Crystal; Space group; Case; Functional; Remark; Highest phonon wavenumber at q = 0 (without LO–TO splitting) [cm⁻¹]
S1 Se1 Ti1; -; 2D form, in-plane uniaxial ε = +2%, ⊥ shortest lattice translation; SevenNet-l3i5 (machine-learned potential); without LO-TO splitting; 349
orthorhombic C2 Hf1 Si1 V3; Cmcm; -; PBEsol; without LO-TO splitting; 688
trigonal Ga1 N8 Sc1 Y6; P3m1; -; SevenNet-0+D3(BJ) (machine-learned potential); without LO-TO splitting; 664
hexagonal Cu2 In3 Y3; P-62m; -; HSE06; without LO-TO splitting; 164
CsCl-type TaMo; -; in the unit cell of MoW; r²SCAN; without LO-TO splitting; 248
monoclinic Cs2 H4 In1 K1; Cm; -; PBEsol; without LO-TO splitting; 1202
monoclinic O8 Sr1 Ti1 V2; C2/m; -; PET-MAD-S 1.6+D3(BJ) (machine-learned potential); without LO-TO splitting; 938
tetragonal Co7 Fe2 Mn5; P4/mmm; -; PET-OMat-S (machine-learned potential); without LO-TO splitting; 293